DFT results

- Me2S2 adsorbed on bare Cu(111), coverage 1.14 per nm², intact: r2SCAN+rVV10 (remark: at best metastable, as a reacted form is lower in r2SCAN+rVV10) shortest bond from adsorbate S to surface Cu 2.31 Å, largest change in d(S–S) from the free to the adsorbed molecule 0.069 Å